When Sc on S's site in free-standing monolayer 2H-WS2 is calculated with hybrid DFT (HSE06) (remark: such sites, shapes and spins missed their lab check), the distance from the Sc atom to its nearest neighbour, W (charge +1) is 2.64 Å, the Bader charge of the Sc atom (charge +1) is 1.54 e, the net spin moment (charge 0) is 1 μB, the distance from the Sc atom to its nearest neighbour, W (charge 0) is 2.74 Å, the Bader charge of the Sc atom (charge 0) is 1.46 e and the net spin moment (charge -1) is 0.0 μB.